DFT results

GGA-PBEsol run on MgRuNiAl (F-43m) finished: E_f = -0.34 eV per atom
HSE run on ThOsH6 (R-3m), at 4 GPa finished: computed E_gap = 3.19 eV
PET-MAD-S 1.6 (machine-learned potential) run on Li2InAsS4 (I-42m) finished: mean atomic volume = 22.0 Å^3/atom
r2SCAN+D3(BJ) run on BaMg2O3 (Immm) finished: mean atomic volume = 13.1 Å^3/atom
HSE run on CaMgTe2 (P-4m2) finished: computed E_gap = 3.18 eV
GGA-PBEsol run on Ru3RhAl4 (Cmmm) finished: mean atomic volume = 13.1 Å^3/atom
r²SCAN run on CuWS4 (P2/c) finished: E_f = -0.32 eV per atom
GGA-PBEsol run on RuNiGaSi (Pmmm), using the RuNiGaAl cell parameters finished: density of electronic states g(E) within roughly 0.2 eV on either side of the Fermi level = 0.609 states/eV per atom, Fermi-surface average of vF = 3.592 10⁵ m/s, maximum spin magnetic moment on a single atom = 0.000 μB, directionally averaged bare plasma frequency = 5.093 eV, mean ρ0 × λ over crystal directions = 8.956 10⁻¹⁶ Ω m²
r²SCAN run on Cu2NiSnO4 (P2/m) finished: lowest zone-center optical phonon frequency (negative if imaginary) = 56.75 cm-1
HSE run on CsLiSnBr4Cl2 (C2), -3% (001) biaxial strain, out-of-plane dimension fixed finished: computed E_gap = 3.45 eV
r²SCAN run on NbMo2Si6 (C222), -1% biaxial strain in the (001) plane finished: density of electronic states g(E) within roughly 0.2 eV on either side of the Fermi level = 0.271 states/eV per atom, E_strained − E_unstrained = 3.890 meV/atom, mean in-plane normal stress in the tension-positive convention = -4.645 GPa
HSE run on Y3Rh2Ag (P4/mmm), +1.5% biaxial strain in the (001) plane finished: mean in-plane normal stress in the tension-positive convention = 2.446 GPa
r2SCAN+D3(BJ) run on 4H-gallium selenide, -2% [11-20] uniaxial strain finished: lowest zone-center optical phonon frequency (negative if imaginary) = 12.13 cm-1
DFT-LDA run on Mg3CdTe2S2 (Cmm2) finished: mean atomic volume = 27.1 Å^3/atom
HSE run on ZnHfS2O (Cc) finished: computed E_gap = 2.26 eV
GGA-PBEsol run on Li2Ga2SSe3 (C2) (remark: without LO-TO splitting) finished: highest phonon wavenumber at q = 0 (without LO–TO splitting) = 372 cm-1